Within HSE06 at r2SCAN's lattice, the O interstitial complexed with the O interstitial in beta-Si₃N₄ (P6₃/m) (q = -2, point group C1) (remark: the defect has a further local mode, which wasn't calculated) is found to have a mean O–Si distance over 2 neighbors of the defect O with the longer nearest-Si distance of 1.665 Å, a shortest O–Si bond length at the defect of 1.604 Å and a bond length r(N–N) in the defect center of 1.431 Å. Substitutional Pt complexed with the O interstitial in c-Si (Cs-symmetric defect, net charge -1) was studied in HSE06 at r2SCAN's lattice, where its mean bond length d_O–Si from the defect O to its 2 nearest Si atoms (64-atom host supercell, 1×1×1 k-mesh) equals 1.623 Å.